Computed values

In the lab, unstrained Ni (fcc, Fm-3m) shows an ordered moment of 0.6 μB (for Ni, 0 K, neutron diffraction). LDA (VWN) predicts that hcp Ni (-3% isotropic strain within the (101̄0) plane) has an average DOS within approximately ±0.2 eV of the Fermi level of 1.972 states/eV per atom, a ⟨vF⟩ of 1.910 10⁵ m/s, a spin polarization near EF of -82.03 % and a maximum local spin moment of 0.609 μB. In experiments on NbC (Fm-3m), the formation enthalpy is -138.9 kJ/mol (298 K). HSE06 hybrid DFT predicts that cubic NbC has a formation energy per atom of -0.70 eV per atom.